{"compound": "CsHf2(AsO4)3", "space_group": "R-3c", "method": "r2SCAN", "volume [Å³ per atom]": 16}
{"compound": "BaSrGeO4", "space_group": "P212121", "method": "r2SCAN", "electrons per atom (filled shells, O 2p)": 5.2, "band centre from the valence band top (filled shells, O 2p) [eV]": -1.42}